Simulation summary

Calculations on LuMn2Ge2 (lutetium manganese germanide) (I4/mmm) with r²SCAN yield a B0 of 82 GPa.
Calculations on intermetallic Fe13Ni3 (Amm2) with r²SCAN yield a B0 of 182 GPa.
With r²SCAN, we obtain for K3Mn2O8 (potassium manganese oxide) (R-3m) a B0 of 33 GPa.
With r2SCAN+rVV10, we obtain for Y2GaS (yttrium gallium sulfide) (I4_1/amd) a B0 of 77 GPa.
With r²SCAN, we obtain for LaBi7Zn16V8O48 (P1) a B0 of 85 GPa.
Calculations on PrIrI (praseodymium iridium iodide) (P-3m1) with r2SCAN+D4 yield a B0 of 38 GPa.
With r²SCAN, we obtain for Ag24Mg7SnF48 (P-1) a B0 of 68 GPa.
With r²SCAN, we obtain for intermetallic Sc3Rh2Ga9 (Immm) a B0 of 116 GPa.
Calculations on perovskite CaNbO3 with r2SCAN+rVV10 yield a B0 of 183 GPa.
With r2SCAN+rVV10, we obtain for Tl2PdBr4 (P4/mmm) a B0 of 18 GPa.
Calculations on Fe8Pt (I4/mmm) with r²SCAN yield a B0 of 192 GPa.
Calculations on Hf2Al3 (Fdd2) with r2SCAN+rVV10 yield a B0 of 124 GPa.